DFT results

Crystal & Symmetry & Case & Theory & net magnetization [Bohr magnetons per atom] & experiment \\
\hline
VSnPtSe6 & No. 156 & (0001) biaxial strain, ε = +2% & HSEsol & 0.16 & - \\
CoCu & Pm-3m & - & PBE & 0.73 & - \\
Ta4OsFe2Ir & No. 166 & -3.6% uniaxial deformation along [0001], cell otherwise fixed & PBEsol & 0.43 & - \\
LaCrTeO6 & P312 & - & PBEsol & 0.33 & - \\
TiV3O8 & No. 65 & - & HSE06 & 0.25 & - \\
MnAu2Al & No. 225 & - & PBEsol & 0.96 & saturation moment per atom 0.775 μB \\
VWO5 & No. 107 & with the lattice vectors of HfWO5 & WC & 0.14 & - \\
CuMnVF6 & No. 102 & - & MS2 & 0.83 & - \\
EuSr2Al2As4 & No. 15 & - & PBE+U & 0.78 & - \\
PtCo5Si3 & No. 38 & with the lattice vectors of PtPd5Si3 & LDA & 0.51 & - \\
HfCo2P12 & No. 15 & - & PBE & 0.00 & - \\
Co3Ni3Cd2C2 & No. 99 & - & TPSS & 0.19 & - \\
MnFeNi2 & No. 123 & (001) plane strained biaxially by -3%, remaining dimensions unchanged & PBE & 0.00 & - \\
YSc2Cr9 & R-3m & - & PBE & 0.00 & - \\
WVS2Te2 & No. 156 & (0001) biaxial strain, ε = +1.5% & PBE & 0.12 & - \\
vanadium(II) oxide & No. 139 & shear strain of +1.8% between the [110] and [001] directions & LDA & 0.00 & - \\